{"compound": "C12H18CuN4O4", "space_group": "P2_1", "method": "r2SCAN+rVV10", "electron density-of-states effective mass [m₀]": 16, "electron effective density of states (Nc) at 300 K [cm⁻³]": 1.6e+21, "energy difference from the first conduction band to the next with the same spin [eV]": 1.69, "m_h* (DOS) [m₀]": 16, "effective density of states in the valence band at 300 K [cm⁻³]": 1.6e+21, "energy separation to the next valence band of the same spin [eV]": 0.17}
{"compound": "RbNaTlF3", "space_group": "P2_1/m", "method": "r2SCAN meta-GGA", "number of 2p electrons per fluorine atom in filled states": 5.8, "barycentre of the filled part of the F 2p band referenced to the valence band edge E_v [eV]": -1.72}
{"compound": "Tb5C2Br9", "space_group": "P2_1/c", "method": "HSE06 hybrid DFT", "remark": "4f levels left out", "computed energy band gap [eV]": 1.28}
{"compound": "CaSO4·2H2O gypsum", "method": "r2SCAN+rVV10", "conduction-band effective mass at 5° from the normal to the (001) plane [m₀]": 0.54, "conduction-band effective mass along b [m₀]": 0.55, "electron effective mass m_e* at 5° from a [m₀]": 0.57}
{"compound": "HoIr2Si2", "space_group": "P4/nmm", "method": "r2SCAN meta-GGA", "unscreened free-carrier plasma energy ħω_p [eV]": 4.16, "lowest principal unscreened plasma frequency [eV]": 2.36, "energy of the lowest-lying plasmon [eV]": 20.40, "−ε′/ε″ (633 nm)": 0.05, "solar absorptance at zero transmittance [%]": 45, "T_vis of a 10 nm film [%]": 30}
{"compound": "yttrium ruthenate", "space_group": "Fd-3m", "method": "r2SCAN shifted to the HSE06 gap", "static index of refraction (electronic only)": 2.56, "ε_∞": 6.57, "optical constant n at 589 nm": 2.88, "direct absorption edge (α = 1 μm⁻¹) [eV]": 1.86, "computed excess of the optical onset over the energy gap [eV]": 0.28, "direct absorption edge (α = 10 μm⁻¹) [eV]": 2.04}
{"compound": "Pd5Ge", "space_group": "Cmmm", "method": "r2SCAN meta-GGA", "G [GPa]": 33.5, "E [GPa]": 94.6, "Poisson's ratio": 0.41, "D_calc [g/cc]": 11.3, "bulk modulus B [GPa]": 175, "universal anisotropy index (5G_V/G_R + K_V/K_R − 6)": 5.2}
{"compound": "Nd2US5", "space_group": "Pnma", "method": "r2SCAN meta-GGA", "d_NN(U–S) [Å]": 2.67, "d_NN(Nd–S) [Å]": 2.90}
{"compound": "Nb12IrAu3", "space_group": "Pmmm", "method": "r2SCAN meta-GGA", "mean atoms-in-molecules (AIM) charge on Nb [e]": 0.63, "mean atoms-in-molecules (AIM) charge on Ir [e]": -2.18, "mean atoms-in-molecules (AIM) charge on Au [e]": -1.81}
{"compound": "Na2SrCeO4", "space_group": "P2/m", "method": "r2SCAN meta-GGA", "mean atoms-in-molecules (AIM) charge on Na [e]": 0.87, "mean atoms-in-molecules (AIM) charge on Sr [e]": 1.54, "mean atoms-in-molecules (AIM) charge on Ce [e]": 2.24, "mean atoms-in-molecules (AIM) charge on O [e]": -1.38}
{"compound": "CaCu3Sn2", "space_group": "C2/m", "system": "tin-119 Mössbauer spectra", "method": "r2SCAN meta-GGA", "average isomer shift relative to CaSnO3 or SnO2 [mm/s]": 1.83}
{"compound": "HoRhIn5", "space_group": "P4/mmm", "method": "r2SCAN meta-GGA", "E_form [eV atom⁻¹]": -0.53}
{"compound": "TiV5Pd2", "space_group": "P-4m2", "method": "r2SCAN meta-GGA", "D_calc [g/cc]": 7.55}
{"compound": "Co2SnGe", "space_group": "P21/c", "method": "r2SCAN meta-GGA", "Co 3d projected DOS at the Fermi level (states/eV per Co atom)": 0.94, "Sn 5s projected DOS at the Fermi level (states/eV per Sn atom)": 0.037, "Sn 5p projected DOS at the Fermi level (states/eV per Sn atom)": 0.24, "Ge 4s projected DOS at the Fermi level (states/eV per Ge atom)": 0.039, "Ge 4p projected DOS at the Fermi level (states/eV per Ge atom)": 0.20}
{"compound": "MgGa2Te2Se2", "space_group": "P1", "method": "r2SCAN+rVV10", "C11 [GPa]": 50.1, "C12 [GPa]": 22.3, "C13 [GPa]": 31.5, "C22 [GPa]": 50.5, "C23 [GPa]": 30.4, "C33 [GPa]": 52.2}
{"compound": "RbKGeSeS2", "space_group": "C2/m", "method": "r2SCAN+rVV10 shifted to the HSE06 gap", "direct absorption edge (α = 1 μm⁻¹) [eV]": 3.39, "computed excess of the optical onset over the energy gap [eV]": 0.41, "direct absorption edge (α = 10 μm⁻¹) [eV]": 4.09, "linear absorption coefficient (direct transitions, 589 nm) [per μm]": 0.00, "ideal solar cell efficiency η (thickness L = 0.5 μm, direct absorption) [%]": 1.5}